Computed values

Calculations on the (11-20) surface of Ti4Co3Pd [R-3m] (10.6 Å film) with DFT (PBEsol) yield a DOS within ~0.2 eV of E_F of 1.063 states/eV per atom, a spin polarisation near the Fermi level of 3.92 % and a maximum spin magnetic moment on a single atom of 0.355 μ_B. With r²SCAN+SOC, we obtain for a (100)-oriented surface of B4 Nb3 [Immm] (6.3 Å thick layer) a DOS within ~0.2 eV of E_F of 0.374 states/eV per atom. Calculations on a (001)-oriented surface of Fe1 Ni2 [Cmcm] (3.5 Å thick layer) with HISS (remark: doubtful: the cells may be in different spin or electronic states, so their differences needn't come from the stated change) yield a DOS within ~0.2 eV of E_F of 0.177 states/eV per atom, a spin polarisation near the Fermi level of 18.32 % and a maximum spin magnetic moment on a single atom of 3.446 μ_B. With rVV10, we obtain for a (010)-oriented surface of Co1 Ge1 U1 [Pnma] (8.7 Å thick layer) a DOS within ~0.2 eV of E_F of 1.393 states/eV per atom, a spin polarisation near the Fermi level of 53.18 % and a maximum spin magnetic moment on a single atom of 1.108 μ_B. Calculations on a (010)-oriented surface of Cu1 Ni2 [C2/c] (8.6 Å thick layer) with hybrid DFT (HSE06) (remark: doubtful: the cells may be in different spin or electronic states, so their differences needn't come from the stated change) yield a DOS within ~0.2 eV of E_F of 0.226 states/eV per atom, a spin polarisation near the Fermi level of -8.25 % and a maximum spin magnetic moment on a single atom of 0.990 μ_B. With HISS, we obtain for a (100)-oriented surface of chromium monoboride [Cmcm] (5.8 Å thick layer) a DOS within ~0.2 eV of E_F of 0.323 states/eV per atom. Calculations on a (10-10)-oriented surface of Cu1 Ge2 Mg3 Sc3 [P-62m] (6.0 Å thick layer) with DFT (r2SCAN) yield a DOS within ~0.2 eV of E_F of 0.494 states/eV per atom. Calculations on a (110)-oriented surface of Ca1 Y8 [I4/mmm] (7.5 Å thick layer) with DFT (LDA) yield a DOS within ~0.2 eV of E_F of 2.294 states/eV per atom.